RhTeI (P2_1/m, monoclinic)
functional: r2SCAN+D4
mass density: 7.03 g/cm³
decomposition energy (negative if stable): 9 meV atom⁻¹

Si2O3Cl2 (P321, trigonal)
functional: r2SCAN+rVV10
mass density: 1.80 g/cm³
decomposition energy (negative if stable): 36 meV atom⁻¹
energy of cohesion: 5.44 eV per atom

NaAuTe (Pmma, orthorhombic)
functional: rev-vdW-DF2
mass density: 6.48 g/cm³

GdTa3O2N4 (Amm2)
functional: GGA-PBE
mass density: 9.39 g/cm³
decomposition energy (negative if stable): 348 meV atom⁻¹
energy of cohesion: 7.01 eV per atom
N(EF): 0.34 per eV per atom

1T-tantalum carbosulfide
functional: GGA-PBE
mass density: 8.12 g/cm³
decomposition energy (negative if stable): -60 meV atom⁻¹
energy of cohesion: 7.00 eV per atom
N(EF): 0.27 per eV per atom

CsPd4Sb2 (Cmmm, orthorhombic)
functional: r2SCAN+rVV10
mass density: 7.86 g/cm³
decomposition energy (negative if stable): 102 meV atom⁻¹
energy of cohesion: 3.85 eV per atom
N(EF): 0.56 per eV per atom

SrAuAl2Si (I4mm, tetragonal)
functional: r²SCAN
mass density: 6.00 g/cm³
energy of cohesion: 4.01 eV per atom
N(EF): 0.24 per eV per atom

HfNbBe2B2 (P6_3/mmc, hexagonal)
functional: r²SCAN
mass density: 8.11 g/cm³
energy of cohesion: 6.14 eV per atom
N(EF): 0.26 per eV per atom

zinc-blende lithium fluoride
functional: r2SCAN+U
mass density: 2.18 g/cm³
lab value: LiF (phase not stated): density 2.64 g/cm³ (single crystal, 4 K)

NaFe5O8 (R3m)
functional: r²SCAN
mass density: 4.71 g/cm³
decomposition energy (negative if stable): 52 meV atom⁻¹
energy of cohesion: 5.03 eV per atom

LaIrPb (P-62m)
functional: r²SCAN
mass density: 12.37 g/cm³
decomposition energy (negative if stable): 34 meV atom⁻¹
energy of cohesion: 5.31 eV per atom
N(EF): 0.78 per eV per atom

lanthanum tristannide (P6_3/mmc, hexagonal)
functional: GGA-PBE
mass density: 7.26 g/cm³
decomposition energy (negative if stable): 54 meV atom⁻¹
energy of cohesion: 3.95 eV per atom
N(EF): 0.74 per eV per atom